Computed values

| crystal | system | functional | d(N–Ge) at the TS (bond formed) [angstrom] | d(H–Ge) at the TS (bond formed) [angstrom] | TS bond length of the N–H bond that is cleaved [angstrom] | lower bound on the imaginary mode frequency at the first-order saddle point [cm^-1] |
|---|---|---|---|---|---|---|
| otherwise H-covered Ge(001)-2×1 | reaction NH3(g) → NH2* + H* (dissociative adsorption) at the two atoms of one dimer (bare Ge and bare Ge), 2.56 nm² cell | r²SCAN+rVV10 | 1.96 | 1.76 | 1.53 | 1220 |